{"formula": "2H-tantalum(IV) selenide", "sg": "P6₃/mmc", "case": "Ge incorporated on the Ta sublattice, 1 in every 8 substituted", "xc": "r2SCAN+rVV10", "remark": "doubtful: the cells may differ in a second way, such as a distortion that only some of them made, so their differences needn't come from the stated change", "electronic DOS in a window of about ±0.4 eV centered on the Fermi energy [states/eV per atom]": 0.564}